formula; space group; functional; remark; result
CrB-type ScSi; -; RPBE; not checked against measurements; "squared Drude plasma energy (along a) 4.99 eV²; squared Drude plasma energy (along b) 7.68 eV²; squared Drude plasma energy (along c) 30.7 eV²"
L10 PtZn; -; DFT-r2SCAN; not checked against measurements; "squared Drude plasma energy (along a) 47.0 eV²; squared Drude plasma energy (along c) 80.3 eV²"
NiAs-type IrSn; P63/mmc; DFT-r2SCAN; not checked against measurements; "squared Drude plasma energy (along a) 48.6 eV²; squared Drude plasma energy (along c) 27.6 eV²"
half-Heusler MgNiBi; No. 216; DFT-PBEsol; not checked against measurements; squared Drude plasma energy 31.7 eV²
tetragonal MgAl₂; No. 141; DFT-PBEsol; not checked against measurements; "squared Drude plasma energy (along a) 82.1 eV²; squared Drude plasma energy (along c) 72.8 eV²"
monoclinic AuAl; No. 11; RPBE; not checked against measurements; "squared Drude plasma energy (xx, along a) 25.5 eV²; squared Drude plasma energy (yy, along b) 35.0 eV²; squared Drude plasma energy (zz) 60.7 eV²"
fluorite-type CoSi₂; No. 225; RPBE; not checked against measurements; squared Drude plasma energy 39.0 eV²
Ti₂PbC MAX phase; -; RPBE; not checked against measurements; "squared Drude plasma energy (along a) 24.3 eV²; squared Drude plasma energy (along c) 5.75 eV²"